Within harmonic transition-state theory on RPBE//rev-vdW-DF2, the CH2C* + O* → CHC* + OH* step on the (111) surface of Mo is found to have a log10 of the forward rate constant in s⁻¹ (200 °C, per site at unit coverages) of 4.5, a log10 of the forward rate constant in s⁻¹ (300 °C, per site at unit coverages) of 5.9, a log10 of the forward rate constant in s⁻¹ (400 °C, per site at unit coverages) of 7.0 and a log10 of the backward rate constant in s⁻¹ (300 °C, per site at unit coverages) of 4.6. CCO(a) → C2(a) + O(a) on the Ru(10-15) facet was studied in harmonic transition-state theory on optB88-vdW//rev-vdW-DF2 (remark: the same calculation in rev-vdW-DF2 missed its lab check on barriers), where its log10 of the forward rate constant in s⁻¹ (200 °C) equals 1.4, its log10 of the forward rate constant in s⁻¹ (300 °C) equals 3.5, its log10 of the forward rate constant in s⁻¹ (400 °C) equals 4.9 and its log10 of the backward rate constant in s⁻¹ (300 °C, per site at unit coverages) equals -5.1. the Ir(CH2CHCH2)3* + H* → Ir(CH2CHCH2)2* + CH3CHCH2* step on the (111) surface of Ir was studied in harmonic transition-state theory on r2SCAN+rVV10//rev-vdW-DF2 (remark: the same calculation in rev-vdW-DF2 missed its lab check on barriers; only an estimate, as no saddle converged), where its log10 of the forward rate constant in s⁻¹ (200 °C, per site at unit coverages) equals 4.4, its log10 of the forward rate constant in s⁻¹ (300 °C, per site at unit coverages) equals 5.9, its log10 of the forward rate constant in s⁻¹ (400 °C, per site at unit coverages) equals 7.0 and its log10 of the backward rate constant in s⁻¹ (300 °C, per site at unit coverages) equals -19.1. Within harmonic transition-state theory on rev-vdW-DF2, the reaction Si2H6* → 2 SiH3* on Si-terminated C54-TiSi2(111) precovered with 3.7 N(CH3)2 per nm² (1.36 nm² cell) (remark: this method missed its lab check on clean surfaces' barriers; an adsorbed state may be short-lived; it may split as it lands; the layer rearranges into a higher form than its reference, and a lower one may exist) is found to have a log10 of the forward rate constant in s⁻¹ (200 °C) of 2.8, a log10 of the forward rate constant in s⁻¹ (300 °C) of 4.1 and a log10 of the forward rate constant in s⁻¹ (400 °C) of 5.1.